Simulation summary

Calculations on the gas-phase dissociative ionization e⁻ + TiCl3(NHMe) → TiCl3 + NHMe⁺ (rearranged) + 2 e⁻ with r2SCAN-D4//ωB97X-D3(BJ) (remark: not checked against measurements) yield a thermochemical threshold energy at 0 K of 9.53 eV.
Calculations on the CO⁺ + FeBr2 + 2e⁻ fragmentation channel of gas-phase FeBr2(CO) under electron impact with B2GP-PLYP-D3(BJ)//ωB97X-D3(BJ) (remark: not checked against measurements) yield a thermochemical threshold energy at 0 K of 14.55 eV.
With PBE0-D3(BJ)//ωB97X-D3(BJ), we obtain for the gas-phase dissociative electron attachment e⁻ + Ta(vinyl)F4 → Ta(vinyl)F3⁻ + F (remark: not checked against measurements) a thermochemical threshold energy at 0 K of 4.89 eV.
Calculations on the appearance of H⁺ from gaseous WH2Cl2 under electron impact (co-products: WHCl2 + 2 e⁻) with CCSD(T)//ωB97X-D3(BJ) (remark: not checked against measurements) yield a thermochemical threshold energy at 0 K of 16.47 eV.
With B2GP-PLYP-D3(BJ)//ωB97X-D3(BJ), we obtain for the gas-phase dissociative ionization e⁻ + CoCp(CO)(PH3) → CoCp(CO) + PH3⁺ + 2 e⁻ (remark: not checked against measurements; the double hybrid and the other functionals disagree) a thermochemical threshold energy at 0 K of 11.75 eV.
Calculations on the gas-phase ion-pair formation e⁻ + Sb(SiMe3)3 → Sb(SiMe3)2⁻ + SiMe3⁺ + e⁻ with B2GP-PLYP-D3(BJ)//ωB97X-D3(BJ) (remark: not checked against measurements) yield a thermochemical threshold energy at 0 K of 7.24 eV.
With PBE0-D3(BJ)//ωB97X-D3(BJ), we obtain for the gas-phase electron-impact ion-pair formation SF4Cl + e⁻ → SF3Cl⁺ (weakly bound complex) + F⁻ + e⁻ (remark: not checked against measurements) a thermochemical threshold energy at 0 K of 9.18 eV.
Calculations on the Cl⁻ + WH2Cl2⁺ ion-pair channel of gas-phase WH2Cl3 under electron impact with r2SCAN-D4//ωB97X-D3(BJ) (remark: not checked against measurements; a structure keeps a stray imaginary mode) yield a thermochemical threshold energy at 0 K of 8.23 eV.
Calculations on the gas-phase dissociative electron attachment e⁻ + RuH2 → RuH + H⁻ with ωB97M-V//ωB97X-D3(BJ) (remark: not checked against measurements) yield a thermochemical threshold energy at 0 K of 1.86 eV.
With PBE0-D3(BJ)//ωB97X-D3(BJ), we obtain for dissociative electron ionisation of an isolated As(NH2)3 molecule into As(NH2)2⁺, neutral NH2 and 2 outgoing electrons (remark: not checked against measurements) a thermochemical threshold energy at 0 K of 9.29 eV.
Calculations on the gas-phase dissociative electron attachment e⁻ + HNsBu2 → CH3CH2CH(CH3)NHC(CH3)CH2CH3 + H⁻ (parent molecule: di-sec-butylamine) with r2SCAN-D4//ωB97X-D3(BJ) (remark: not checked against measurements) yield a thermochemical threshold energy at 0 K of 2.89 eV.
With r2SCAN-D4//ωB97X-D3(BJ), we obtain for the gas-phase dissociative ionization e⁻ + Rh(CNMe) → Rh + CNMe⁺ + 2 e⁻ (CNMe: methyl isocyanide) (remark: not checked against measurements; a ground state's spin is unsure; an atom's spin-orbit lowering may be too small) a thermochemical threshold energy at 0 K of 13.39 eV.
With r2SCAN-D4//ωB97X-D3(BJ), we obtain for dissociative electron capture by gaseous IrO2 to give IrO⁻ and atomic oxygen (remark: not checked against measurements) a thermochemical threshold energy at 0 K of 3.56 eV.
With PBE0-D3(BJ)//ωB97X-D3(BJ), we obtain for the formation of PH2⁻ and neutral PH2 by electron attachment to gas-phase P2H4 (parent molecule: diphosphane) (remark: not checked against measurements) a thermochemical threshold energy at 0 K of 1.27 eV.
Calculations on the gas-phase dissociative ionization e⁻ + BH(OMe)2 → BH(OMe) + OCH3⁺ (rearranged) + 2 e⁻ with CCSD(T)//ωB97X-D3(BJ) (remark: not checked against measurements) yield a thermochemical threshold energy at 0 K of 12.99 eV.
With PBE0-D3(BJ)//ωB97X-D3(BJ), we obtain for electron-impact cracking of BrF3 gas to BrF2⁺ + F + 2e⁻ (remark: not checked against measurements) a thermochemical threshold energy at 0 K of 12.89 eV.
Calculations on the appearance of F⁺ from gaseous CHF2CF2CH2F under electron impact (co-products: CHF2CF2CH2 + 2 e⁻) (parent molecule: 1,1,2,2,3-pentafluoropropane) with B2GP-PLYP-D3(BJ)//ωB97X-D3(BJ) (remark: this method's mean absolute error is over its lab check's limit) yield a thermochemical threshold energy at 0 K of 21.95 eV.
With r2SCAN-D4//ωB97X-D3(BJ), we obtain for PF3⁻ formation from gaseous Pt(PF3)2 by electron-induced ion-pair dissociation, leaving Pt(PF3)⁺ (remark: not checked against measurements) a thermochemical threshold energy at 0 K of 11.03 eV.
Calculations on the gas-phase ion-pair formation e⁻ + GaCpMe2 → GaMe2⁺ + Cp⁻ + e⁻ with PBE0-D3(BJ)//ωB97X-D3(BJ) (remark: not checked against measurements) yield a thermochemical threshold energy at 0 K of 7.07 eV.
Calculations on dissociative electron capture by gaseous ZrCl3I to give ZrCl2I⁻ and atomic chlorine with B2GP-PLYP-D3(BJ)//ωB97X-D3(BJ) (remark: not checked against measurements; a ground state's spin is unsure) yield a thermochemical threshold energy at 0 K of 3.48 eV.
Calculations on the gas-phase dipolar dissociation e⁻ + SnCl3(NH2) → SnCl3⁻ + NH2⁺ + e⁻ with PBE0-D3(BJ)//ωB97X-D3(BJ) (remark: not checked against measurements) yield a thermochemical threshold energy at 0 K of 9.99 eV.
Calculations on the gas-phase dissociative ionization e⁻ + AlBr3(NCMe) → AlBr3⁺ + MeCN + 2 e⁻ (NCMe: acetonitrile) with CCSD(T)//ωB97X-D3(BJ) (remark: not checked against measurements) yield a thermochemical threshold energy at 0 K of 11.73 eV.
Calculations on the reaction SO2H2(g) + e⁻ → S(O)H2(g) + O⁻(g) with PBE0-D3(BJ)//ωB97X-D3(BJ) (remark: not checked against measurements) yield a thermochemical threshold energy at 0 K of 2.98 eV.
Calculations on the gas-phase dissociative ionization e⁻ + AsOF3 → AsOF2 + F⁺ + 2 e⁻ with B2GP-PLYP-D3(BJ)//ωB97X-D3(BJ) (remark: not checked against measurements) yield a thermochemical threshold energy at 0 K of 21.86 eV.